crystal, space group, case, method, result
In2SeS, "Pmn2_1, No. 31", "sulfur-site nitrogen, N doping level: 12.5%", PBEsol, lattice parameter a 3.974 Å; unit cell dimension b 10.88 Å; lattice parameter c 4.356 Å; average distance from the dopant site to its 3 nearest neighbors 2.120 Å; relative variation of the volume per atom -2.989 %
FeB-type titanium monosilicide, "Pnma, No. 62", "(010) slab, t_film = 5.4 Å", LDA, surface energy γ 2.3 J/m^2
YSc3In2N6, "C2/m, No. 12", -, PBEsol, lattice parameter a 10.31 Å; unit cell dimension b 4.614 Å; lattice parameter c 6.498 Å; mass density 6.108 g/cm^3; average nearest-neighbor distance 2.260 Å; lattice parameter β (conventional cell) 109.1 degrees
L12 MnPt3, -, "(111) slab, t_film = 6.8 Å", LDA (VWN), density of states within about 0.2 eV of the Fermi energy 1.167 states/eV per atom; spin polarization near EF 1.37 %; maximum atom-resolved spin moment 3.967 μ_B